Calculated properties

- ordered GaAs0.25P0.75 in P-43m: r2SCAN meta-GGA largest longitudinal piezoelectric stress constant 0.20 C/m², largest longitudinal piezoelectric modulus d 1.4 pC/N, largest shear piezoelectric strain coefficient 2.4 pC/N, absolute hydrostatic piezoelectric constant d_h 0.0 pC/N, largest longitudinal piezoelectric voltage constant 13.4 mV m/N, max. thickness-mode k² 0.2 %
- BaPd(SO4)2 in C2/m: r2SCAN meta-GGA (remark: without LO-TO splitting) maximum zone-center phonon frequency (no LO-TO splitting) 1244 1/cm
- CaAs2S4 in P1: r²SCAN+rVV10 and r²SCAN (remark: signs depend on the cell's orientation) e31 1.04 C/m², e32 0.22 C/m², e33 0.48 C/m², e34 0.23 C/m², e35 -0.33 C/m², e36 -0.22 C/m²
- Mg2Si in Pnma: r2SCAN meta-GGA 1D u_rms(Mg) at 298 K 0.115 angstrom, 1D u_rms(Si) at 298 K 0.100 angstrom